Simulation summary

crystal  system  functional  remark  result
tungsten on the hafnium site near the a-HfO₂/1L-WS₂ interface  2.3 Å into the amorphous HfO2 from interface 1, at a site bonded to 6 O, Fermi level at the VBM of monolayer WS2, against bcc W and hcp Hf  HISS  one site in one model; a hybrid's energy for a metal is a doubtful reference; not checked against measurements  E_form(q = +1) 3.55 eV; E_form(q = 0) 6.41 eV
CH₂CH₂I adsorbed on the Rh(111) surface precovered with 9.9 × 10^14 F atoms/cm²  1.01 nm² cell  rev-vdW-DF2  this method missed its lab check on clean surfaces  formation energy referenced to gas-phase CH₄, HI and H₂ 0.39 eV
O interstitial near the Si(111) interface with SiO₂  0.6 Å into the Si from interface 1, bonded to 2 Si at charge 0, bonded to 2 Si at charge -2, Fermi level at the VBM of Si, against O2 molecules  HSE  one site in one model; not checked against measurements  E_form(q = 0) -3.76 eV
As vacancy near the interface of pseudomorphic In₀.₅Ga₀.₅P on GaAs(001)  7.7 Å into the GaAs from interface 1, at a site bonded to 4 Ga, Fermi level at the VBM of GaAs, against grey As  HISS  one site in one model; not checked against measurements  E_form(q = +3) 3.00 eV; E_form(q = +2) 3.27 eV; E_form(q = +1) 3.34 eV; E_form(q = 0) 4.34 eV; E_form(q = -1) 5.28 eV